Calculated properties

## Sc2ZrZn3 in P4/mmm
MACE-MPA-0 (machine-learned potential) results
C44: 69.93 GPa
polycrystalline Poisson's ratio ν (Hill average): 0.250
longitudinal wave speed cL in a polycrystal: 4.834 km s⁻¹
transverse elastic wave velocity in the polycrystal: 2.790 km s⁻¹
elastic Debye temperature θD: 348.4 K